Simulation summary

When BaCdZnAs2 (space group Cmme) is calculated with r2SCAN+rVV10, the net magnetic moment is 0.0 μB/atom. When Mg31SnTe24S8 (space group Cm) is calculated with HSEsol, the computed band gap with spin-orbit coupling is 1.87 eV, the density is 3.59 g/cm³ and the energy above competing phases is 62 meV/atom. We ran DD-r2SCANH with spin-orbit coupling on Li3Cu(C6H4O3N)4·4H2O (space group P1) and found that its excess of the least direct gap over the band gap by DD-r2SCANH is 0.02 eV. We ran DFT (r2SCAN) on GaAl7N8(010) surface (space group Cm) and found that its surface energy is 3.3 J/m2. We ran r2SCAN+rVV10 on Sc2IrTe6 (space group P-3m1) and found that its net magnetic moment is 0.0 μB/atom. When B3AsP2 (space group P3m1) is calculated with QSGW with the vertex, the band gap by QSGW with the vertex is 1.87 eV and the least direct gap by QSGW with the vertex is 3.55 eV. When Y4Mg3Si2 (space group P2/m) is calculated with DFT (r2SCAN), the density is 3.58 g/cm³, the energy above competing phases is 124 meV/atom, the cohesive energy is 3.82 eV/atom and the states at Fermi level is 0.58 per eV per atom. When MgNb35N18(310) surface (space group Cm) is calculated with DFT (r2SCAN), the surface energy is 2.8 J/m2. When Pd8Sn16H (space group Immm) is calculated with DFT (r2SCAN), the volume is 22 Å³/atom. We ran DFT (r2SCAN) on Na3Ti3Mo4Si4N16 (space group P3m1) and found that its volume is 11 Å³/atom. We ran DFT (r2SCAN) on Nd2ScSi2 (space group P4/mbm) and found that its density is 5.35 g/cm³, its energy above competing phases is -10 meV/atom and its states at Fermi level is 0.59 per eV per atom. We ran DFT (r2SCAN) on the (100) surface of Ir2ZrAl (space group P4/mmm) and found that its surface energy is 2.1 J/m2. When interstitial O in Zr2Tl (space group P63/mmc) is calculated with DFT (r2SCAN), the change of the cell's net moment with one O atom added is 0.00 μB. When TiVW2C4 (space group R-3m) is calculated with DFT (r2SCAN), the largest atomic moment is 0.80 μB, the magnetisation is 0.00 T, the size of the spin polarisation at Fermi level is 0.00 % and the lead of parallel spins over the best other order is -4 meV per magnetic atom. When interstitial H in MgBeSi2N4 (space group I-4) is calculated with DFT (r2SCAN) (remark: in a cell of 24 atoms), the binding energy of one added H atom is -2.68 eV and the volume that one added H atom takes up is 5.5 Å³. We ran DFT (r2SCAN) on LiBaMgAlGeN4 (space group I-4) and found that its net magnetic moment is 0.0 μB/atom.